Computed values

[r2SCAN] Si₂Ge-back-bonded Ge dangling bond near the interface of SiO2 with strain-free Si0.5Ge0.5(001), 0.5 Å into the Si0.5Ge0.5 from interface 2, total charge 0, reaction: Ge-H + NH3 → Ge-NH2 + H2 (remark: one path at one site in one model; an end point may not be fully relaxed; the path dips below its start; not checked against measurements): initial-state energy relative to the isolated neutral passivated site and gas-phase NH3 = 0.00 eV
[r2SCAN+rVV10] a Ge dangling bond (backed by three Ge) near the interface of GeO2 on Ge(001), 0.9 Å into the Ge from interface 1, total charge 0, reaction: Ge-H + NH3 → Ge-NH2 + H2 (remark: one path at one site in one model; an end point may not be fully relaxed; not checked against measurements): initial-state energy relative to the isolated neutral passivated site and gas-phase NH3 = 0.12 eV, relative energy of the final state (zero = neutral passivated site alone + NH3 gas) = 0.36 eV